| Compound | Space group | System | Method | Remark | Result |
|---|---|---|---|---|---|
| titanium carbosilicide | P6_3/mmc | La diffusion by exchange with a vacancy, Si-site substitutional–vacancy pair, vacancy also on the Si site | optB86b-vdW on r²SCAN geometries | the same calculation in r2SCAN missed its lab check; diffusion in real samples may be far faster | diffusion activation energy at the equilibrium vacancy concentration, bulk Si reference 3.06 eV |
| β-trisilicon tetranitride | - | C–Hf complex (C_{Si}–Hf_{Si}), charge +1, spin 1/2, about C1 symmetry, nucleus: Si with 4 N at 1.73 Å, 1.73 Å from the atom with the most spin | HSE06 | the isotropic part lacks core polarization | isotropic hyperfine interaction with the ²⁹Si nucleus 31.0 MHz; ²⁹Si anisotropic hyperfine parameter b (with A∥ = a + 2b) 0.57 MHz |
| hydroxylated wurtzite ZnO(0001) (5.6 bridging OH/nm²) | - | Cl atom (in Cl2HSi; bonded to Si; Cl-Si 2.04 Å) of reacted SiHCl3 (split into Cl2HSi (on O) and Cl (on Zn)), surface concentration Γ = 0.92 nm⁻² | PBEsol ΔSCF on r²SCAN+rVV10 geometries | not checked against measurements; the slab has an unscreened polarization field; other products may be lower | Cl 2p3/2 binding energy shift relative to Cl bonded to Si in gas-phase SiHCl3 -3.20 eV |
| thermal ALD of RuAl on Al-terminated RuAl(100) from Ru(chd)(CO)3, then Al(CH3)3 | - | doses: 10 Pa for 2 s then 100 Pa for 10 s, with 5 s purges, chd: 1,3-cyclohexadiene | a mean-field microkinetic model on optB88-vdW//rev-vdW-DF2 (worse than guessing on published processes) | this model missed its lab check; growth from the precursor alone may be false; the model has no sink for the precursor's carbon, so any that stays limits growth; no growth of RuAl, with solid Al2O3 favoured; that may be false, as this functional puts deposition too far uphill | net growth per cycle of aluminum at a deposition temperature of 200 °C 0.013 atoms/nm²; net growth per cycle of ruthenium at a deposition temperature of 200 °C 0.00 atoms/nm² |
| a-InGaZnO (In:Ga:Zn = 4:1:1) | - | O atom (bonded to 3 In and 1 Zn; 3.58 Å from the defect) at interstitial H (charge +1; as a hydroxyl; nearest metals In at 2.5 Å, In at 2.6 Å, In at 2.6 Å, In at 2.7 Å and Ga at 2.8 Å) | LAK on r²SCAN geometries | such values missed their lab check; a learned potential made the glass | NQCC C_Q for ¹⁷O -1.79 MHz |
| aluminium nitride | - | Sc–H complex (Sc_{Al}–H_{i}), total magnetic moment 0 μB for q = +1 and 1 μB for q = 0, metastable configuration at q = 0 | DD-r²SCAN | one charge is never the lowest (negative U); such values missed their lab check | Eem for electron capture at q = +1 (vertical, if radiative) 0.37 eV; vertical photoionization energy for electron emission from charge state 0 2.55 eV; Eem for hole capture at q = 0 (vertical, if radiative) 4.10 eV; optical ionization energy (vertical) for hole detrapping from charge +1 6.28 eV |
| α-cristobalite SiO2(101) surface with 4.9 single silanol groups/nm² | - | reaction O-InMe(dmp)* + H2O → O-In(OH)(dmp)* + CH4 (co-reactant's ligand exchange; following O-H* + InMe2(dmp) → O-InMe(dmp)* + CH4; the grafted In is bonded to one O of the surface; dmp = 3-dimethylaminopropyl), 1.63 nm² supercell | rev-vdW-DF2//r²SCAN+rVV10 | r2SCAN+rVV10 missed its lab check on barriers | forward barrier from the adsorbed state 1.23 eV; energy of the activated complex with the isolated reactants taken as zero 0.57 eV; reverse activation energy relative to the adsorbed products 1.43 eV |
| sapphire (aluminum(III) oxide) | - | Bi on the Al site, charge -1, spin 1/2, about C3 symmetry, nucleus: Al with 6 O at 1.88 to 1.99 Å, 3.2 Å from the atom with the most spin | DD-PBE0 on HSE06 geometries | the isotropic part lacks core polarization | isotropic hyperfine parameter a for ²⁷Al -1.68 MHz; ²⁷Al dipolar hyperfine coupling b (A∥ = a_iso + 2b) 2.08 MHz |
| amorphous Ga-Zn-O with Ga:Zn = 1:1 | - | O atom (bonded to 1 Ga and 3 Zn; to 1 Ga and 2 Zn without the defect; 3.25 Å from the defect) at an O vacancy with one H 2.2 Å away (charge -1; as H on metal; the missing O was bonded to 2 Ga and 2 Zn; the metals nearest to the vacant site are Ga at 1.4 Å, Ga at 1.6 Å, Zn at 2.1 Å, Zn at 2.6 Å and Zn at 2.7 Å) | r2SCAN | such values missed their lab check; a learned potential made the glass; metals trap two of the electrons | NQCC C_Q for ¹⁷O 3.08 MHz; η (EFG) 0.51 |
| hydroxylated rutile-phase SnO2(110) bearing 4.7 terminal and 4.7 bridging OH groups per nm² | - | reaction O-H* + O-SnMe3* → (O)2SnMe2* + CH4 (later ligand exchange; following O-H* + SnMe4 → O-SnMe3* + CH4; the grafted Sn is bonded to one O of the surface), 1.29 nm² surface cell | RPBE//r²SCAN+rVV10 | not checked against measurements; sensitive to the slab's thickness | ΔE to the non-interacting products (reaction energy) -0.54 eV; energy change of reaction up to the adsorbed products -0.48 eV; E_des of the gaseous product -0.06 eV |
| the gas-phase ligand exchange RhF6 + SiH(CH3)3 → RhHF5 + SiF(CH3)3 | - | - | r²SCAN-D4//ωB97X-D3(BJ) | not checked against measurements; a species has a lower, rearranged form | molar reaction enthalpy ΔrH at T = 298 K -174.5 kJ mol⁻¹ |
| amorphous In2O3 | - | In atom (bonded to 6 O; 3.41 Å from the defect) at an O vacancy holding one H (charge +1; as H on metal; the missing O was bonded to 4 In; nearest metals In at 2.0 Å, In at 2.4 Å, In at 2.5 Å, In at 2.6 Å and In at 3.4 Å) | r2SCAN | not checked against measurements; a learned potential made the glass; without the cell's charged background, about 0.2 eV higher per unit of positive charge; with the core hole its sign may differ | initial-state chemical shift of the In 1s binding energy from its mean in the defect-free film -0.46 eV; initial-state In 1s core-level binding energy shift relative to the same atom in the defect-free structure -0.07 eV |
| indium monophosphide | - | Au on the In site, charge +1, spin 3/2, about Td symmetry, nucleus: In with 4 P at 2.56 Å, 7.22 Å from the atom with the most spin, mean of 12 alike | PBEsol on HSE06 geometries | the ground state is unsure; a mean over unlike nuclei or directions; not a gapped ground state in this method | atomic spin population (Voronoi partitioning) 0.000 electrons |
| gas-phase dissociative electron attachment e⁻ + BMe2(tBu) → BMe2 + tBu⁻ | - | - | CCSD(T)//ωB97X-D3(BJ) | not checked against measurements | minimum energy thermochemically required for the reaction at 0 K 4.05 eV |
| gaseous AuI2 | - | name: gold diiodide | G0W0@ωB97X-D3(BJ)//ωB97X-D3(BJ) | not checked against measurements | binding energy of the occupied level numbered 7 from the HOMO, degenerate sets counted once 10.7 eV; binding energy of the occupied level numbered 8 from the HOMO, degenerate sets counted once 10.8 eV; binding energy of the occupied level numbered 9 from the HOMO, degenerate sets counted once 12.0 eV; binding energy of the occupied level numbered 10 from the HOMO, degenerate sets counted once 12.1 eV; binding energy of the occupied level numbered 11 from the HOMO, degenerate sets counted once 13.0 eV; binding energy of the occupied level numbered 12 from the HOMO, degenerate sets counted once 13.2 eV |
| amorphous In-Ga-O with In:Ga = 1:2 | - | O atom (bonded to 1 In and 2 Ga; 2.66 Å from the defect) at an O vacancy (charge +2; the missing O was bonded to 3 Ga; nearest metals Ga at 1.8 Å, Ga at 2.1 Å, Ga at 2.8 Å, In at 3.1 Å and Ga at 3.5 Å) | r2SCAN | such values missed their lab check; a learned potential made the glass | NQCC C_Q for ¹⁷O -6.67 MHz; η (EFG) 0.55 |
| copper dialuminide | I4/mcm | W_Al-O_i pair, θ-phase, 96 lattice sites per supercell, pair distance 2.22 Å, sharing no host neighbours, O sitting next to 3 Al atoms | r2SCAN | not checked against measurements; the interaction reaches far, so further shells and periodic images may matter | binding energy (positive for attraction) -0.823 eV |
| indium gallium zinc oxide | P2/m | Al–vacancy complex (Al_{Zn}–Va_{Zn}), no cation disorder, net spin moment per supercell 1 μB in charge state +2 and 0 μB in charge state +1 | DD-r²SCAN | one charge is never the lowest (negative U) | (+/2+) double donor level above the valence band 1.61 eV; (+/2+) double donor level below the conduction band 2.47 eV |
| SiH3CH3 adsorbed on Si-terminated Mo3Si(110) precovered with 7.4 Br per nm² | - | 1.35 nm² cell | RPBE//rev-vdW-DF2 | the same calculation in rev-vdW-DF2 missed its lab check on clean surfaces | E_ads (negative if bound) 0.12 eV |
| hafnium(IV) oxide | Pca2_1 | C–Si complex (C_{O}–Si_{Hf}), charge -1, spin 1/2, on the O site with 4 Hf at a mean 2.18 Å, about C1 symmetry, nucleus: C with 1 Si at 1.86 Å and 3 Hf at 2.32 to 2.42 Å, part of the defect and with the most spin | r²SCAN on HSE06 geometries | this charge is never the stable one; the electron may be partly the host's own | atomic spin population (Voronoi partitioning) 0.704 electrons |
| isolated Mo adatom at the B-type step (triangular microfacet) on Pd(111) | - | - | transition-state theory on RPBE with PBEsol's prefactor | the same calculation in r2SCAN+rVV10 missed its lab check on barriers; the adatom is metastable, as it's lower once it enters or rearranges the surface; functionals disagree on its spin; the slab's magnetism may be an artefact; the prefactor is assumed, and may be tenfold off | hop frequency per pathway along the bottom of the step at 25 °C 1.1e+09 s⁻¹; hop frequency per pathway along the bottom of the step at 100 °C 5.9e+09 s⁻¹; hop frequency per pathway along the bottom of the step at 250 °C 3.9e+10 s⁻¹; hop frequency per pathway along the bottom of the step at 400 °C 1.1e+11 s⁻¹ |
| a-InGaZnO (In:Ga:Zn = 3:1:1) | - | O atom (bonded to 3 In and 1 Zn; 3.51 Å from the defect) at interstitial H (charge -1; as H on metal; nearest metals Ga at 1.8 Å, In at 1.9 Å, Zn at 3.0 Å, In at 3.4 Å and In at 3.4 Å) | r2SCAN | not checked against measurements; a learned potential made the glass; usually not the lowest form at this charge; without the cell's charged background, about 0.2 eV higher per unit of positive charge; with the core hole its sign may differ | initial-state chemical shift of the O 1s binding energy from its mean in the defect-free film 0.61 eV; initial-state O 1s core-level binding energy shift relative to the same atom in the defect-free structure 0.04 eV |
| adlayer of dmap on Al-terminated NiAl(100) | - | 1.49 nm² cell, dmap: 1-dimethylamino-2-propoxide | RPBE//rev-vdW-DF2 | not checked against measurements | mean energy of formation per adspecies at a surface density of 0.7 nm⁻², relative to CH4, H2O, NH3 and H2 gases 4.25 eV; mean energy of formation per adspecies at a surface density of 1.3 nm⁻², relative to CH4, H2O, NH3 and H2 gases 4.40 eV; mean energy of formation per adspecies at a surface density of 2.0 nm⁻², relative to CH4, H2O, NH3 and H2 gases 4.63 eV; mean energy of formation per adspecies at a surface density of 2.7 nm⁻², relative to CH4, H2O, NH3 and H2 gases 4.98 eV; mean energy of formation per adspecies at a surface density of 3.3 nm⁻², relative to CH4, H2O, NH3 and H2 gases 5.03 eV; mean energy of formation per adspecies at a surface density of 4.0 nm⁻², relative to CH4, H2O, NH3 and H2 gases 5.22 eV |
| interstitial fluorine just below the silicon-terminated (112) surface of tetragonal WSi2 | - | 8 F adatoms per cell (9.7 nm⁻²), the most weakly bound one moved to its preferred site between 2.15 and 4.3 Å deep while the rest remain adsorbed | rev-vdW-DF2 | metastable, as a structure with a displaced host atom lies lower | largest atomic displacement in the host lattice caused by all the cell's fluorine atoms together 0.73 Å; host-lattice strain energy per cell due to all F atoms 4.34 eV |